Compound & Symmetry & System & Theory & Remark & Result \\
\hline
CHNH$_2$(ads) → CHNH(ads) + H(ads) on Al$_3$Sc(111) with mixed Al/Sc termination & - & - & harmonic transition-state theory on r²SCAN+rVV10//rev-vdW-DF2 & the same calculation in rev-vdW-DF2 missed its lab check on barriers & log10 of the forward rate constant in s⁻¹ at 200 °C 1.7; log10 of the forward rate constant in s⁻¹ at 300 °C 3.7; log10 of the forward rate constant in s⁻¹ at 400 °C 5.2; log10 of the reverse rate constant in s⁻¹ at 300 °C, per site at unit coverages 0.6 \\
gas-phase oxidative addition of H₂ to RhCl(PF₃)₂ to form RhH₂Cl(PF₃)₂ & - & - & CCSD(T)//ωB97X-D3(BJ) & the same calculation in ωB97M-V missed its lab check on activation energies; its basis overbinds saddles with such heavy atoms, so the barrier is probably too low & H(TS) − ΣH(isolated starting reactants) at 298 K for step 2 of 2 on the singlet path -42.4 kJ/mol \\
Ru2Si & Pnma & off-center O on Ru's site, the 4c Ru site whose nearest neighbor is Si at 2.45 Å & RPBE + defect scattering theory & not checked against measurements & isotropic average of the dilute-limit defect resistivity per at.% 35.7 μΩ cm per at.% \\
pristine p(2×2)-reconstructed Si(100) with buckled dimers & - & surface Si atom (bonded to 3 Si, and to Cl of the adsorbate; 0.3 Å below the adsorbate-free surface's top heavy atom; one of 2 alike) beside reacted Cl2 (split into 2 × Cl (on Si)), surface coverage 0.85 nm⁻² & r²SCAN+rVV10 & other products may be lower & shortest Si–Si bond length 2.36 angstrom; longest Si–Si bond 2.41 angstrom; bond length between surface Si and adsorbate Cl 2.07 angstrom \\
reaction 2 Al(CH3CH(CH2)CH3)3(g) + NiCp(NO)(g) → NiAl(s) + AlCp(g) + 6 CH3C(CH2)CH3(g) + 3 H2(g) + NO(g) & - & - & rev-vdW-DF2 & this method missed its lab check, putting depositions too far uphill & electronic reaction energy ΔE$_r$ 4.58 eV; ΔG at 200 °C with each gas at 1 bar -2.00 eV; ΔG at 300 °C with each gas at 1 bar -3.18 eV; ΔG at 400 °C with each gas at 1 bar -4.36 eV \\
surface reaction MoO(OH)(ads) + H(ads) → MoO(ads) + H$_2$O(ads) on Si-terminated hexagonal MoSi$_2$(10$\bar{1}$1) & - & - & harmonic transition-state theory on RPBE//rev-vdW-DF2 & the barrier may be far too high, as the path may not begin at the reactant's lowest pose; only an estimate, as no saddle converged & log10(k$_f$/s⁻¹) at 200 °C, per site at unit coverages -0.6; log10(k$_f$/s⁻¹) at 300 °C, per site at unit coverages 2.4; log10(k$_f$/s⁻¹) at 400 °C, per site at unit coverages 4.2; log10 of the reverse rate constant in s⁻¹ at 300 °C, per site at unit coverages 13.1 \\
low-density amorphous InGaZnO$_4$ (5.24 g/cm³) & - & O atom (bonded to 1 In, 1 Ga and 1 Zn; 3.77 Å from the defect) at interstitial H (charge -1; as a hydroxyl; nearest metals Zn at 2.5 Å, In at 2.5 Å, In at 2.6 Å, Zn at 2.6 Å and In at 3.6 Å) & LAK on r²SCAN geometries & such values missed their lab check; a learned potential made the glass; metals trap two of the electrons, and in HSE06 such forms are almost never as stable as charge +1; includes a lasting rearrangement of the glass & C_Q(¹⁷O) 3.86 MHz \\
gas-phase ion-pair formation e⁻ + HfI(NMe2) → HfI⁺ + NMe2⁻ + e⁻ & - & - & r²SCAN-D4//ωB97X-D3(BJ) & not checked against measurements & minimum energy thermochemically required for the reaction at 0 K 10.39 eV \\
an isolated pair of neutral Al and Ta atoms & - & lowest electronic state found, classical scattering by the repulsive part of the potential, by centre-of-mass energy & scalar-relativistic PBE0 & not checked against measurements & transport cross section at 100 eV 3.90 Å²; transport cross section at 300 eV 2.34 Å²; transport cross section at 1000 eV 1.19 Å²; transport cross section at 3000 eV 0.602 Å² \\
coherently strained Ni on Pd(100) & - & θ = 1 ML & r²SCAN+rVV10 & the slab's magnetism may be an artefact & work function, φ 4.63 eV; d$_{min}$ between first-ML atoms and substrate Pd 2.52 angstrom; mean Bader charge per first-layer atom 0.22 e; top-layer spin magnetic moment per atom (Hirshfeld, absolute value) 1.11 μB; E$_d$ − E$_F$ of the surface layer -1.81 eV \\
gas-phase reaction Sn(OEt)4 → Sn(OH)(OEt)3 + C2H4 & - & - & ωB97M-V//PBE0-D3(BJ) & not checked against measurements & heat of reaction at 298 K (ΔH, negative if exothermic) 57.6 kJ/mol; reaction free energy at 298 K and 1 bar 5 kJ/mol; reaction free energy at 500 K and 1 bar -33 kJ/mol; reaction free energy at 700 K and 1 bar -71 kJ/mol \\
β-Si$_3$N$_4$(0001) covered with NH$_2$ (6.0 nm⁻²) and NH (6.0 nm⁻²) & - & band of the antisymmetric N-H stretch of hydrogen-bonded NH2 bonded to N (mixed with the N-H stretch of NH bonded to Mo and N; one mode per cell) at the reacting site after the step N-MoF5* + N2H4 → N-MoF4(NHNH2)* + HF (earlier: MoF6 binds at N-H and loses F as HF; one surface proton had also moved), supercell cross-section 1.5 nm² & DFT-PBEsol & such values missed their lab check in r2SCAN+rVV10; the product may have lower forms & harmonic frequency ω 3435 cm^-1 \\